Calculated properties

amorphous ternary oxide containing indium and gallium in a mole ratio of 2 to 1, O atom (bonded to 3 In and 1 Ga; 3.83 Å from the defect) at interstitial H (charge -1; as H on metal; nearest metals Ga at 1.7 Å, In at 2.2 Å, In at 2.8 Å, Ga at 2.9 Å and Ga at 3.1 Å) by r²SCAN (remark: such values missed their lab check; a learned potential made the glass; the structure isn't a minimum in HSE06; usually not the lowest form at this charge) -> quadrupole coupling C_Q of ¹⁷O -1.07 MHz, field-gradient asymmetry η 0.54
amorphous Ga-Zn oxide (Ga:Zn = 1:2), O atom (bonded to 3 Zn; 3.43 Å from the defect) at an O vacancy (charge 0; the missing O was bonded to 1 Ga and 3 Zn; nearest metals Zn at 1.5 Å, Ga at 1.7 Å, Zn at 2.2 Å, Zn at 2.2 Å and Zn at 3.3 Å) by HSE06 on r²SCAN geometries (remark: such values missed their lab check; a learned potential made the glass) -> quadrupole coupling C_Q of ¹⁷O 5.40 MHz
amorphous In-Ga-Zn oxide (In:Ga:Zn = 2:1:3), O atom (bonded to 2 Ga and 1 Zn; 3.89 Å from the defect) at an O vacancy with two H 3.6 and 3.9 Å away (charge +2; as one H on metal and a hydroxyl; the missing O was bonded to 1 In and 3 Zn; the metals nearest to the vacant site are Zn at 1.7 Å, Zn at 2.2 Å, Zn at 2.2 Å, In at 2.5 Å and Zn at 3.0 Å) by LAK on r²SCAN geometries (remark: such values missed their lab check; a learned potential made the glass) -> quadrupole coupling C_Q of ¹⁷O 4.41 MHz
amorphous ternary oxide containing indium and zinc in a mole ratio of 5 to 1, O atom (bonded to 4 In; 3.52 Å from the defect) at interstitial H (charge -1; as H on metal; nearest metals Zn at 1.7 Å, In at 2.2 Å, In at 2.4 Å, Zn at 3.1 Å and In at 3.1 Å) by HSE06 on r²SCAN geometries (remark: such values missed their lab check; a learned potential made the glass; usually not the lowest form at this charge; includes a lasting rearrangement of the glass) -> quadrupole coupling C_Q of ¹⁷O -2.48 MHz
amorphous 2:1:2 indium-gallium-zinc oxide, O atom (bonded to 1 In, 1 Ga and 1 Zn; 3.73 Å from the defect) at interstitial H (charge -1; as H on metal; nearest metals Zn at 1.7 Å, Zn at 1.8 Å, In at 3.0 Å, Ga at 3.0 Å and In at 3.2 Å) by LAK on r²SCAN geometries (remark: such values missed their lab check; a learned potential made the glass; usually not the lowest form at this charge) -> quadrupole coupling C_Q of ¹⁷O 3.49 MHz
amorphous ternary oxide containing gallium and zinc in a mole ratio of 5 to 1, O atom (bonded to 2 Ga; 3.81 Å from the defect) at an O vacancy (charge +2; the missing O was bonded to 3 Ga; nearest metals Ga at 1.6 Å, Ga at 2.2 Å, Ga at 2.6 Å, Ga at 3.3 Å and Ga at 3.4 Å) by LAK on r²SCAN geometries (remark: such values missed their lab check; a learned potential made the glass; includes a lasting rearrangement of the glass) -> quadrupole coupling C_Q of ¹⁷O 4.63 MHz
amorphous InGaZnO4 of low density (4.75 g/cm³), O atom (bonded to 2 In and 1 Zn; to 2 In, 1 Ga and 1 Zn without the defect; 2.49 Å from the defect) at an O vacancy (charge +2; the missing O was bonded to 1 In and 3 Zn; nearest metals Zn at 2.0 Å, Zn at 2.5 Å, In at 2.5 Å, Zn at 2.9 Å and Zn at 3.2 Å) by r²SCAN (remark: such values missed their lab check; a learned potential made the glass) -> quadrupole coupling C_Q of ¹⁷O 5.48 MHz, field-gradient asymmetry η 0.57
amorphous In-Ga oxide (In:Ga = 1:5), O atom (bonded to 1 In and 2 Ga at 1.88 to 2.07 Å), defect-free, quenched sample 5 by LAK on r²SCAN geometries (remark: such values missed their lab check; a learned potential made the glass) -> quadrupole coupling C_Q of ¹⁷O 4.97 MHz